PBE run on Pb2SSe (R-3m, #166) (remark: without LO-TO splitting) finished: highest phonon wavenumber at q = 0 (without LO–TO splitting) = 182 cm⁻¹
MACE-MPA-0+D3(BJ) (machine-learned potential) run on chalcopyrite silver indium sulfide (remark: without LO-TO splitting) finished: highest phonon wavenumber at q = 0 (without LO–TO splitting) = 312 cm⁻¹